First-principles data

Formula & Space group & System & Functional & Energy of formation [eV/atom] \\
\hline
Nb2CuAl3 & R-3m & - & r2SCAN meta-GGA & -0.49 \\
Hf$_5$Sn$_2$C$_3$ & R$\bar{3}$m & - & r2SCAN meta-GGA & -0.90 \\
La$_4$Ag$_3$Ga & P4/mmm & - & r2SCAN meta-GGA & -0.36 \\
La$_2$SbI$_2$ & R$\bar{3}$m & - & rev-vdW-DF2 & -1.43 \\
Hg$_8$Cd$_{15}$PtSe$_{16}$S$_8$ & P1 & no spin & r²SCAN+rVV10 & -0.50 \\
strontium metatantalate (SrTa$_2$O$_6$) & Pm$\bar{3}$ & - & r²SCAN+rVV10 & -3.27 \\
BaIrO3 & C2/c & - & r2SCAN meta-GGA & -1.79 \\
PrIn2Bi & P4/mmm & - & r2SCAN meta-GGA & -0.56 \\
Eu$_3$V$_2$O$_7$ & I4/mmm & - & r2SCAN meta-GGA & -3.11 \\
AlSiCN & P3m1 & - & GGA-PBEsol & -0.83 \\
La$_2$MgNiO$_6$ & R$\bar{3}$ & - & HSE06 hybrid DFT & -2.63 \\
Ba$_3$Bi$_2$RuO$_9$ & P$\bar{1}$ & - & r2SCAN meta-GGA & -2.03 \\
CrPd$_{23}$Sb$_{12}$Te$_{12}$ & R3 & - & r2SCAN meta-GGA & -0.39 \\
CaPb$_7$Zr$_4$Ti$_4$O$_{24}$ & Fmm2 & - & r²SCANh & -2.72 \\
ErZn12 & I4/mmm & - & OFR2 & -0.20 \\
AgRhTe$_4$ & P2$_1$/c & - & r2SCAN meta-GGA & -0.26 \\